{"compound": "TbAl2Ge2", "space_group": "P-3m1", "system": "(0001) surface", "method": "DFT-r2SCAN", "work function [eV]": 4.1}
{"compound": "P63/mmc Hf(0001) on C2/m BaBiO3(20-1)", "method": "r2SCAN+rVV10", "remark": "this method failed a lab check: work of separation", "work of separation [J/m²]": 5.58}
{"compound": "InGaAs (In fraction 0.6875)/In0.625Al0.375As0.25P0.75 on a (001) In0.5Al0.5As substrate", "method": "HSE06 + spin-orbit coupling", "electron barrier from the first layer into the second [eV]": 0.784, "hole barrier from the first layer into the second [eV]": 0.486, "computed first layer's gap [eV]": 0.479, "computed second layer's gap [eV]": 1.75}
{"compound": "Na2Cd3F8", "space_group": "R-3m", "method": "DD-RSH-CAM with spin-orbit coupling", "computed excess of the least direct gap over the band gap by DD-RSH-CAM [eV]": 0.00}
{"compound": "I41/a CaZnF4(001) on I41/a SrZnF4(001)", "method": "r2SCAN+rVV10 with HSE06 band edges", "valence offset (film less substrate) [eV]": 0.0302, "conduction offset (film less substrate) [eV]": 0.197}
{"compound": "YRh2(100)/Cs2PtCl6(100), coincidence cell 2", "method": "r2SCAN+rVV10", "remark": "this method failed a lab check: work of separation", "work of separation [J/m²]": 0.552}
{"compound": "interface between Bi(0001) and TiN(110)", "method": "r2SCAN+rVV10", "work of separation [J/m²]": 1.11, "work of adhesion (at most twice the metal's surface energy) [J/m²]": 0.622, "contact angle [degrees]": 0, "spacing [Å]": 2.64}
{"compound": "HfMo2(100)/PtSi(100)", "method": "r2SCAN+rVV10", "work of separation [J/m²]": 5.00, "shortest distance across [Å]": 2.41, "contact potential [eV]": -1.55}
{"compound": "NbRu(101)/AgAlO2(10-10)", "method": "r2SCAN+rVV10", "shortest distance across [Å]": 1.93, "interface dipole [eV]": -0.216}
{"compound": "TiN(100)/ZnIn2Se4(001), coincidence cell 2", "method": "r2SCAN+rVV10", "remark": "this method failed a lab check: work of separation", "work of separation [J/m²]": 1.27}
{"compound": "Pnma Pd3B(110) on Fm-3m TaN(100), fit 2", "method": "r2SCAN+rVV10", "work of separation [J/m²]": 2.63, "shortest distance across [Å]": 2.09, "contact potential [eV]": 1.84}
{"compound": "SrSn0.25Ti0.75O3/LaGaO3 on a (001) SrTiO3 substrate", "method": "a dielectric-dependent hybrid + spin-orbit coupling", "remark": "this method failed a lab check: barrier for electrons", "electron barrier from the first layer into the second [eV]": 1.94}